When Re on Al's site in GaAl3P4 (space group P-43m) (an ordered alloy) is calculated with DD-RSH-CAM, the distance from the Re atom to its nearest neighbour, P (charge +2) is 2.30 Å, the displacement of the Re atom from the lattice site (charge +2) is 0.02 Å, the distance from the Re atom to its nearest neighbour, P (charge +1) is 2.30 Å, the displacement of the Re atom from the lattice site (charge +1) is 0.01 Å, the distance from the Re atom to its nearest neighbour, P (charge 0) is 2.30 Å and the displacement of the Re atom from the lattice site (charge 0) is 0.01 Å.